{"compound": "CsSrCaO6Br", "space_group": "#146", "system": "at the lattice parameters of CsSrCaO6I", "method": "PBEsol", "remark": "doubtful", "hole mass (harmonic mean over directions) [m_e]": 4.269}
{"compound": "C23H11F5O2S2", "space_group": "#2", "system": "at 1 GPa", "method": "HSE06+D3(BJ)", "computed smallest direct gap [eV]": 2.373}
{"compound": "Sc2TiPd", "space_group": "P4/mmm", "system": "on the lattice of Sc2ZrPd", "method": "r2SCAN", "mean distance to the nearest neighbour [Å]": 2.955, "mean distance from the Ti site to its 14 nearest neighbours [Å]": 3.282}
{"compound": "TaTiPtAl3", "space_group": "#186", "method": "EAM (force field)", "remark": "doubtful: it relaxed to a cell whose proportions differ from the given one's by over 8%", "volume [Å³ per atom]": 16.7}
{"compound": "TaRhCu4", "space_group": "#216", "method": "r2SCAN-L", "density of states within about 0.2 eV of the Fermi level [states/eV per atom]": 0.312}
{"compound": "SrCd2N2", "space_group": "#164", "method": "PBEsol", "remark": "without LO-TO splitting", "highest zone-center phonon frequency [cm⁻¹]": 357}
{"compound": "NaTaO2", "space_group": "#194", "method": "PBEsol", "density [g/cm³]": 9.047, "mean distance to the nearest neighbour [Å]": 2.187, "lattice constant a [Å]": 2.937, "lattice constant c [Å]": 11.60, "mean distance from the Na site to its 6 nearest neighbours [Å]": 2.325}
{"compound": "ScWF6", "space_group": "#225", "method": "optB88-vdW", "Poisson's ratio (Hill average)": 0.374}